Calculations on substitutional Co on the Ru site (Co<sub>Ru</sub>) in MgRuFeP<sub>2</sub> (I-4m2, tetragonal) (1/5 substitution) with HSE06 (remark: doubtful: it includes the strain energy of another functional's geometry) yield a substitution energy E<sub>sub</sub> of 0.54 eV. With r²SCAN+rVV10, we obtain for Ag substituting for Ru in CsCl-type RuSi (Pm-3m) (1 in 16) a substitution energy E<sub>sub</sub> of 4.21 eV.